Simulation summary

compound & system & theory & isotropic ⁹Be HFCC a$_{iso}$ [MHz] & ⁹Be dipolar HFC constant A$_{dip}$ (A∥ = A$_{iso}$ + 2A_dip) [MHz] & ⁹Be quadrupole coupling constant [MHz] & spin density integrated over the atom's Voronoi cell [electrons] \\
\hline
4H-carborundum & Be$_{\mathrm{C}}$ defect, 4H polytype, charge -1, spin 1/2, on the quasi-cubic site of C, about Cs symmetry, nucleus: Be with 4 Si at 1.97 to 2.02 Å, part of the defect and with the most spin & PBEsol on HSE06 geometries & -4.22 & -4.92 & 1.18 & 0.287 \\